Computed values

Formula, Symmetry, Theory, Shear modulus G [GPa], E [GPa]
Ti4Ge3Si, P21/m, DFT-r2SCAN, 85, 211
hexagonal Hf3Al3C5, P6_3/mmc, DFT-PBEsol, 168, 398
spinel CuRh2S4, Fd-3m, r2SCAN+rVV10, 37, 101
tetragonal V6MnGa, P4/mmm, DFT-r2SCAN, 56, 149